{"formula": "CaYAgS3", "sg": "C2/m, no. 12", "xc": "r²SCAN", "pressure coefficient of the band gap dE_g/dP [meV/GPa]": -51.8, "calculated derivative of the band gap with respect to ln V [eV]": 3.41, "calculated direct band gap deformation potential ∂Eg,dir/∂ln V [eV]": 3.34, "hydrostatic bulk modulus [GPa]": 65.8}
{"formula": "ZnBeSi2N4", "sg": "I-4, no. 82", "xc": "r²SCAN", "m*_DOS (electrons) [mₑ]": 0.46, "effective density of states at the conduction band edge at 300 K [per cm³]": 7.9e+18, "energy distance from the lowest conduction band to the next [eV]": 0.96, "effective mass of a hole (m*h) [mₑ]": 2.2, "valence band DOS mass [mₑ]": 5.3, "Nv at 300 K [per cm³]": 3e+20}
{"formula": "CuCrZrS4", "sg": "P2", "xc": "HSE06", "calculated bandgap energy [eV]": 1.44}
{"formula": "KW2O2Br6", "sg": "Immm, no. 71", "xc": "HSE06", "calculated bandgap energy [eV]": 0.00}
{"formula": "Pd6Pt2Au3", "sg": "P-1, no. 2", "xc": "r²SCAN", "formation energy per atom [eV/atom]": -0.03}
{"formula": "MnAuTe4", "sg": "P2/m, no. 10", "xc": "r²SCAN+rVV10", "density of states at the Fermi level [per eV per atom]": 0.30}
{"formula": "KRh2Se4", "sg": "P2/m, no. 10", "xc": "r²SCAN+rVV10", "Bader volume averaged over K sites [Å³]": 22.9, "Bader volume averaged over Rh sites [Å³]": 15.3, "Bader volume averaged over Se sites [Å³]": 29.0}
{"formula": "Y2ZrInO", "sg": "P4/mmm, no. 123", "xc": "r²SCAN", "remark": "metallic, and in good metals electrons carry most of the heat", "Wiedemann–Franz estimate of the electron thermal conductivity in PBEsol at 300 K [W m-1 K-1]": 15, "bulk/shear modulus ratio": 1.96, "longitudinal sound velocity vL [km s⁻¹]": 4.98, "S-wave velocity VS [km s⁻¹]": 2.74, "average sound velocity [km s⁻¹]": 3.06, "T_Debye [K]": 332, "minimum lattice thermal conductivity [W m-1 K-1]": 0.77}